First-principles data

p-OSG (SiCOH) with 2 CH3 per 3 Si (cell composition Si<sub>27</sub>C<sub>18</sub>O<sub>45</sub>H<sub>54</sub>), reaction Si-CH3 + HCl → Si-Cl + CH4 of one molecule with one Si-CH3 bond, after the molecule has cleaved one typical 1.84 Å bond between the attacked Si center with 3 O and 1 C ligands and a leaving C connected to 3 H and 1 Si at 111, 111 and 112 degrees to that bond by r2SCAN+rVV10 (remark: the glass is a bond-switching model) => Bader charge of the attacked Si 3.21 e, Bader charge of the molecule's Cl -0.78 e
amorphous SiC:H with a hydrogen content of 42 at.% (simulation cell Si<sub>40</sub>C<sub>44</sub>H<sub>60</sub>), reaction Si-CH3 + NH3 → Si-NH2 + CH4 of one molecule with one Si-CH3 bond, at one 1.86 Å bond picked for a low product, with the attacked Si bonded to 4 C, and the leaving C to 3 H and 1 Si at angles of 107°, 113° and 114° to the bond, in the product by r2SCAN+rVV10 (remark: the glass is a bond-switching model) => Bader charge of the attacked Si 2.86 e, Bader charge of the molecule's N -1.65 e
Si<sub>36</sub>N<sub>22</sub>C<sub>28</sub>H<sub>54</sub> model of a-SiCN:H at 39 at% H, reaction Si-H + NH3 → Si-NH2 + H2 of one molecule with one Si-H bond, at one 1.49 Å bond picked for a low transition state, with the attacked Si bonded to 1 H, 1 N and 2 C, and the leaving H to 1 Si, before the molecule comes by r2SCAN+rVV10 (remark: the glass is a bond-switching model) => Bader charge of the attacked Si 2.83 e, Bader charge of the leaving H -0.67 e
amorphous SiOCN network in which 11% of the atoms are hydrogen (simulation cell Si<sub>40</sub>O<sub>40</sub>N<sub>18</sub>C<sub>10</sub>H<sub>14</sub>), reaction Si-O + H2O → Si-OH + H-O of one molecule with one Si-O bond, at one 1.68 Å bond picked for a low transition state, with the attacked Si bonded to 2 O and 2 C, and the leaving O to 2 Si at an angle of 133° to the bond, before the molecule comes by r2SCAN+rVV10 (remark: the glass is a bond-switching model) => Bader charge of the attacked Si 3.00 e, Bader charge of the leaving O -1.64 e